Simulation summary

Compound & Case & Method & Remark & Enthalpy at 298 K relative to the separated reactants [kJ/mol] \\
\hline
product adduct in the gas-phase ligand-exchange reaction of SiHCl$_2$CH$_2$CH$_3$ with Zn(C$_2$H$_5$)$_2$ to give SiHCl(CH$_2$CH$_3$)$_2$ and Zn(C$_2$H$_5$)Cl & singlet & PW6B95-D3(BJ)//ωB97X-D3(BJ) & not checked against measurements & -104.0 \\